Calculated properties

Task: estimate the PBE result for Cd2Hg2S2TeSe (Pm, #6) (superlattice with a 2 + 2 repeat).
Answer: enthalpy of formation -0.36 eV/atom

Q: What does HSE06 give for a sheet of InGaSe2 (two layers, parallel, Se over a hollow) (remark: doubtful)?
A: The electron affinity is 4.37 eV.

Q: What does PBEsol give for PbGePAs (Cm, #8)?
A: The DOS within ~0.4 eV of E_F is 0.361 states/eV per atom.

Q: What does LDA give for Cd2MnNiO4 (P3m1, #156) (superlattice with a 1 + 1 repeat) (remark: not the ground state)?
A: The magnetic moment is 0.81 μB per atom.

Task: estimate the PET-MAD-S 1.6 (machine-learned potential) result for chalcopyrite GaAlN2.
Answer: volume 10.9 Å^3/atom

Task: estimate the vdW-DF result for CdMgZn2Se4 (P-42m, #111).
Answer: electron band mass 0.12 m₀

Q: What does r2SCAN give for Pb2Sn2S2TeSe (Pm, #6) (superlattice with a 1 + 1 repeat)?
A: The enthalpy of formation is -0.49 eV/atom.

Q: What does PBE give for Pt2NiPdSi4 (Pm, #6) (superlattice with a 2 + 2 repeat)?
A: The mass per unit volume is 9.544 g/cc, the ⟨d_NN⟩ is 2.390 Å, the cell parameter a is 5.978 Å, the b is 3.514 Å, the c-axis length is 11.06 Å and the conventional unit-cell parameter β is 90.15 degrees.